{"compound": "A15 Ti3Sb", "method": "r²SCAN", "d(log moment)/d(log volume)": 1.06, "K [GPa]": 121}
{"compound": "D019 Ti3Ga", "space_group": "P63/mmc", "method": "r²SCAN", "Bader volume averaged over Ti sites [Å³]": 14.0, "Bader volume averaged over Ga sites [Å³]": 22.5}
{"compound": "Pt4MnCa2Si3", "space_group": "P-4m2, #115", "method": "r²SCAN", "Ca 3d projected DOS at the Fermi level (states/eV per Ca atom)": 0.31, "Mn 3d projected DOS at the Fermi level (states/eV per Mn atom)": 0.21, "Pt 5d projected DOS at the Fermi level (states/eV per Pt atom)": 0.27, "Si 3p projected DOS at the Fermi level (states/eV per Si atom)": 0.45}
{"compound": "GaZn2Ti5", "space_group": "I4/mmm, #139", "method": "r²SCAN", "saturation magnetization [T]": 0.21, "spin polarisation at the Fermi level [%]": -5}
{"compound": "TiMnRhGa", "space_group": "I-4m2", "method": "r²SCAN", "pressure derivative of the band gap [meV/GPa]": -2.4, "computed ∂E_g/∂(ln V) [eV]": 0.37, "computed direct-gap volume deformation potential a_V [eV]": 0.63, "d(log moment)/d(log volume)": 0.79, "K [GPa]": 154}
{"compound": "BiBa2Sb", "space_group": "Amm2, #38", "method": "r2SCAN+rVV10", "absolute value of eQV_zz/h at the antimony nucleus [MHz]": 618, "highest Sb NQR frequency [MHz]": 185}
{"compound": "Pd6SiSb2", "space_group": "P-62m, #189", "method": "r²SCAN", "electric field gradient (EFG) V_zz at silicon nuclei [×10²¹ V/m²]": -1.17, "asymmetry parameter η of the Si EFG tensor": 0.00, "electric field gradient (EFG) V_zz at antimony nuclei [×10²¹ V/m²]": 11.9, "asymmetry parameter η of the Sb EFG tensor": 0.00, "absolute value of eQV_zz/h at the antimony nucleus [MHz]": 157, "highest Sb NQR frequency [MHz]": 47.0}
{"compound": "Mn3VP4O16", "space_group": "Pm, #6", "method": "r2SCAN+U", "hole effective mass along b [m_e]": 6.4, "hole mass 8° off the a-axis [m_e]": 14, "hole effective mass m_h* at 8° from the (001) normal [m_e]": 30}
{"compound": "PuSb4O12", "space_group": "Im-3, #204", "method": "r2SCAN+U", "average net Bader charge per Pu atom [e]": 2.48, "average net Bader charge per Sb atom [e]": 3.16, "average net Bader charge per O atom [e]": -1.26}
{"compound": "IrNi6Cr", "space_group": "I4/mmm, #139", "method": "r²SCAN", "ρλ product along the least favorable axis [×10⁻¹⁶ Ω m²]": 8.32, "transport spin polarisation [%]": -41}
{"compound": "Ga2CuSe4", "space_group": "I-42m, #121", "method": "r²SCAN", "imaginary part of the dielectric constant due to interband transitions at 0.5 eV": 9.4, "imaginary part of the dielectric constant due to interband transitions at 0.75 eV": 4.5, "imaginary part of the dielectric constant due to interband transitions at 1 eV": 0.91, "imaginary part of the dielectric constant due to interband transitions at 1.25 eV": 0.97, "imaginary part of the dielectric constant due to interband transitions at 1.5 eV": 2.2, "imaginary part of the dielectric constant due to interband transitions at 2 eV": 1.3}
{"compound": "PbNaCl3", "space_group": "Cmcm, #63", "method": "r2SCAN+rVV10", "computed E_g^dir [eV]": 4.00, "computed band gap in the presence of spin-orbit coupling [eV]": 3.04}